Calculated properties

binding of CH2N5⁻ to [Fe(CH2N5)(H2O)5]⁺ in water to form [Fe(CH2N5)2(H2O)4] and H2O, ligand, in any protonation state: 5-aminotetrazolate
functional: ωB97M-V/SMD//B3LYP-D4 with 12 explicit outer waters
remark: this method missed its lab check; the method's mean absolute error on like measurements is 2.5 log units
common logarithm of the equilibrium binding constant at 25 °C: 0.2
standard reaction free energy ΔG° at 25 °C: -1.4 kJ mol⁻¹

AuAl2 (Fm-3m), Mo on Au's site
functional: PBEsol on r2SCAN geometries
remark: not checked against measurements
solution energy of Mo relative to bulk Mo and bulk Au: 3.20 eV

α-cristobalite SiO2(101) with an F coverage of 4.9 nm⁻², ligand transfer F* + CH3OH → OCH3* + HF, which hands OCH3 to a top Si atom (originally bonded to 3 O and 1 F), 1.63 nm² surface cell
functional: transition-state theory on rev-vdW-DF2//r2SCAN+rVV10
remark: r2SCAN+rVV10 missed its lab check on barriers
log10 r (r in s⁻¹ per free site) from the gas phase at 1 Torr, 150 °C: -7.9
log10 r (r in s⁻¹ per free site) from the gas phase at 1 Torr, 250 °C: -6.1
log10 r (r in s⁻¹ per free site) from the gas phase at 1 Torr, 350 °C: -4.9
log10 of the unimolecular rate constant in s⁻¹ at 150 °C, adsorbed state to transition state: -0.7
log10 of the unimolecular rate constant in s⁻¹ at 250 °C, adsorbed state to transition state: 1.6
log10 of the unimolecular rate constant in s⁻¹ at 350 °C, adsorbed state to transition state: 3.2

amorphous Ga-Zn oxide (Ga:Zn = 1:2), Ga atom (bonded to 4 O; 3.81 Å from the defect) at an O vacancy holding one H (charge -1; as H on metal; the missing O was bonded to 1 Ga and 3 Zn; nearest metals Zn at 1.8 Å, Zn at 1.9 Å, Ga at 2.3 Å, Zn at 2.4 Å and Zn at 3.3 Å)
functional: HSE06 on r2SCAN geometries
remark: such values missed their lab check; a learned potential made the glass; metals trap two of the electrons, and in HSE06 such forms are almost never as stable as charge +1; includes a lasting rearrangement of the glass; the sign means little, as η is near 1
C_Q(⁷¹Ga): -11.6 MHz

layered hexagonal (held flat) AlN with Be on 25% of the cation sites and Hf on 25% of the cation sites, stress-free, one quasi-random Al24Be12Hf12N48 cell
functional: r2SCAN+rVV10
Bader charge of Al (average): 2.51 e
Bader charge of Be (average): 1.74 e
Bader charge of Hf (average): 2.34 e
Bader charge of N (average): -2.28 e

gaseous Sb(OH)(OiPr)2⁺, doublet, cation of: hydroxodiisopropoxoantimony
functional: ωB97X-D3(BJ)
q_Hirshfeld(Sb): 0.78 e
charge on the hydroxy group from Hirshfeld population analysis: -0.11 e
least positive Hirshfeld charge on one isopropoxo ligand: -0.05 e
most positive Hirshfeld charge on one isopropoxo ligand: 0.38 e
Hirshfeld spin population on the Sb atom: 0.01
sum of Hirshfeld spin populations on O and H of the hydroxo ligand: 0.02

hydroxylated (010) surface of β-Ga2O3 with OH densities of 5.8 nm⁻² (terminal) and 5.8 nm⁻² (bridging), surface Ga atom (bonded to 4 O, and to S of the adsorbate; 1.9 Å below the adsorbate-free surface's top heavy atom) beside the adsorbed product of the step OH* + H2S → SH* + H2O, at a coverage of 0.73/nm²
functional: r2SCAN ΔSCF on r2SCAN+rVV10 geometries
remark: its lab check passed, but had no case like this; its calibration, in a metal, may not carry over; the product may have lower forms
Ga 2p3/2 core-level binding energy (CLBE, from the surface's pre-adsorption vacuum level, aligned to one measured peak): 1122.57 eV

diamond(111) with 1 ML of H (one on each surface C atom), band of the antisymmetric Si-C stretch of CH3 bonded to Si (2 modes per cell) at the reacting site after the step C-H* + SiMe3(NMe2) → C-SiMe3* + HNMe2, cell area 0.9 nm²
functional: rev-vdW-DF2
remark: the product may have lower forms
intensity-weighted mean harmonic frequency: 641 1/cm

polar Pca2₁ phase of ZrO2 with 6.25 cat.% Ga and compensating vacancies on 1.56% of O sites, uniform cation-plane-crossing switching path through Pbcm (oxygen crosses), (111) film, ε_biax = +2%, one quasirandom Zr30Ga2O63 cell
functional: DFT (PBEsol)
remark: the same calculation in r2SCAN+rVV10 missed its lab check; real films switch at far lower fields
Ec,int from the path's maximum slope, forward direction: 14.0 MV/cm
intrinsic coercive field from the maximum slope of the switching path, backward: 14.9 MV/cm

pristine Mo(110) slab, band of the O-H stretch of OH bonded to three Mo (one mode per cell) at the reacting site before the step OH* → O* + H* (earlier: OH is adsorbed alone), cell area 1.1 nm²
functional: rev-vdW-DF2
mean bond length ⟨r⟩ of the stretching bonds: 0.975 angstrom

Mo(N(CH3)2)4/SiCl4/H2 thermal ALD of Mo5Si3 on Si-terminated Mo5Si3(110), doses: 10 Pa for 2 s then 100 Pa for 10 s then 100 Pa for 10 s, with 5 s purges
functional: a mean-field microkinetic model on r2SCAN+rVV10//rev-vdW-DF2 (worse than guessing on published processes)
remark: this model missed its lab check; growth from the precursor alone may be false; the model has no sink for the precursor's carbon, so any that stays limits growth; unlimited, CVD-like growth from an endless supply of gas, off the film's composition, with solid C favoured; the precursor alone deposits more if its residues can form a compound
net areal density of Mo atoms added per cycle at 400 °C: 33 atoms/nm²
net areal density of Si atoms added per cycle at 400 °C: 0.061 atoms/nm²

clean TiN(100) surface after addition of 2.8 Cl/nm², recoil ejection of TiCl from the surface, outward momentum normal to the surface imparted to the entire TiCl moiety, attached via 5 Ti–N bonds with its Ti lying 2.31 Å beneath the topmost atom, 0.71 nm² simulation cell, 0 K
functional: RPBE on r2SCAN geometries
remark: not checked against measurements
energy required to fully detach neutral TiCl without re-optimisation of either fragment: 7.40 eV

interfacial diffusion of Ga at the Cu(111)/TaN(0001) coincidence interface with N-terminated WC-type TaN, periodic interface cell with 4:3 surface cells, 30° between the lattices, TaN strain -0.6% × -0.6%
functional: DFT (PBEsol)
remark: the same calculation in r2SCAN missed its lab check; an idealized interface
[-101] diffusion activation energy, migration plus any defect formation: 1.07 eV
[1-21] diffusion activation energy, migration plus any defect formation: 1.07 eV
activation energy difference relative to bulk diffusion, along the easiest direction: -0.90 eV
Qgb,min − Q_bulk + E_seg: -0.95 eV

disilicon dinitride oxide (Cmc21), C dopant on a N site next to a N-site vacancy, most stable configuration of each charge state
functional: DFT (r2SCAN)
remark: the supercell may bias an open shell's anisotropy; not checked against measurements
minimum principal component of the elastic dipole tensor, charge state -1, Fermi level at the valence band maximum (positive for expansion): -9.8 eV
second-largest principal value of the elastic dipole tensor Pij at q = -1 with the Fermi level at the valence band edge (positive sign for expansion): 4.6 eV
largest eigenvalue of the defect force-dipole tensor at charge -1, with the Fermi level at the valence band edge (positive when the defect expands the lattice): 16.4 eV

hexagonal gallium nitride, Ta interstitial defect, defect charge of +3
functional: DFT (r2SCAN)
Ta–N distance to the 2 nearest N neighbors: 1.97 angstrom
Ta–N stretching force constant for the 2 nearest N neighbors: 15.3 eV/Å²
3rd shortest Ta–N interatomic distance: 2.02 angstrom
spring constant for stretching between tantalum and the 3rd closest nitrogen atom: 13.8 eV/Å²
distance between Ta and its 4th closest N neighbour: 2.32 angstrom
bond-stretching force constant k between Ta and its 4th closest N atom: 1.2 eV/Å²

one arsenic atom incorporated substitutionally on the tantalum sublattice 3.3 Å beneath the epsilon-TaN(10-11) surface terminated by nitrogen
functional: rev-vdW-DF2
Δz of As from the topmost clean-surface atoms (positive outward): -3.34 angstrom
distance of As from the ideal lattice position: 0.12 angstrom
nearest-neighbor As–N distance: 2.04 angstrom
nearest-neighbor As–Ta distance: 2.79 angstrom
Bader charge on As: 0.48 e
maximal displacement magnitude among host atoms: 0.20 angstrom

TaI5 adsorbate on the Si termination of TaSi2(10-12) with an existing N(CH3)2 adlayer (3.9 N(CH3)2 nm⁻²), surface cell area 1.53 nm²
functional: r2SCAN+rVV10//rev-vdW-DF2
remark: a rough estimate, and no saddle
barrier to passage of the molecule through the surface layer, measured from the gas phase: 1.39 eV

amorphous As2Se3, reaction As-Se + NH3 → As-NH2 + H-Se of one molecule with one As-Se bond, at one 2.41 Å bond picked as typical, with the attacked As bonded to 3 Se, and the leaving Se to 2 As at an angle of 94° to the bond
functional: PBE0-D3(BJ) on r2SCAN+rVV10 geometries
remark: a learned potential made the glass
computed band gap at Γ of the host cell before the molecule is added: 2.62 eV
computed Γ-point electronic gap of the cell in the initial state (molecule in place, not yet reacted): 2.49 eV
computed supercell band gap at Γ in the product state: 2.59 eV

fluorinated monoclinic HfO2(-111), with 18.3 F per nm², I atom (bonded to Hf, and to Hf of the surface) of intact adsorbed HfI4, coverage 0.76 per nm²
functional: r2SCAN ΔSCF on r2SCAN+rVV10 geometries
remark: its lab check passed, but had no case like this; the surface is metastable, as it has a lower form; at best metastable, as a reacted form is lower; a bond of the surface opens
I 3d5/2 core-level binding energy (CLBE, from the surface's pre-adsorption vacuum level, aligned to one measured peak): 625.44 eV

diamond cubic Si (Fd-3m), Sn on Si's site next to interstitial F, net spin 1 μB at charge 0 and 0 μB at charge -1, in a metastable form at charge 0
functional: DFT (r2SCAN)
remark: one charge is never the lowest (negative U)
ΔQ (0/-1): 1.24 amu^½ Å
largest shift in atomic position between the relaxed 0 and -1 charge states: 0.08 angstrom

InGaZnO4 (amorphous, surface OH: 6.9 nm⁻²), band of the bend of OH bonded to Ga and W (the 3rd highest in wavenumber of 3 such; one mode per cell) at the reacting site after the step O-WF5* + H2O → O-WF4(OH)* + HF (earlier: WF6 binds at O-H and loses F as HF), cell area 1.2 nm²
functional: r2SCAN+rVV10
remark: one small patch, and a learned potential made the glass; the product may have lower forms
contrib. of named motion to band: 66 %

4H-silicon carbide, Au interstitial defect, 4H polytype, charge 0, spin 1/2, about C1 symmetry, nucleus: C with 4 Si at 1.79 to 1.90 Å, 1.79 Å from the atom with the most spin
functional: DD-PBE0 on HSE06 geometries
remark: this charge is never the stable one
isotropic ¹³C hyperfine coupling constant: 28.1 MHz
axial component b of the carbon-13 hyperfine tensor (A∥ = a + 2b): 4.83 MHz
local spin population from Voronoi analysis: 0.048 electrons

hydrolytic cleavage of the germanium–oxygen bond of the GeO2 model compound Ge(OH)3-OGe(OH)3 by H3O⁺ in aqueous acid, 6 additional explicit H₂O, etchant at 1 mol L⁻¹, associative reaction path
functional: ωB97M-V/SMD//B3LYP-D4
remark: this method missed its lab check; probably too high, as the hydronium must stay beside the bond
gas-phase electronic contribution to ΔG‡ at 25 °C: -59.3 kJ mol⁻¹
implicit solvation term in ΔG‡ (25 °C): 29.9 kJ mol⁻¹
zero-point component ΔE_ZPE of the Gibbs activation energy at 25 °C: 6.9 kJ mol⁻¹
thermal enthalpy contribution to ΔG‡ at 25 °C: -5.5 kJ mol⁻¹
−TΔS‡ at 25 °C: 69.7 kJ mol⁻¹

theta-aluminum oxide, N dopant on an O site next to a H interstitial defect, charge +1, spin 1/2, on the O site with 3 Al at a mean 1.79 Å, about C1 symmetry, nucleus: Al with 3 O at 1.72 to 1.85 Å and 1 N at 1.82 Å, 1.82 Å from the atom with the most spin
functional: DD-PBE0 on HSE06 geometries
remark: this charge is never the stable one; the isotropic part lacks core polarization
isotropic ²⁷Al HFCC: -39.4 MHz
²⁷Al anisotropic hyperfine constant b (A∥ = a + 2b): -0.92 MHz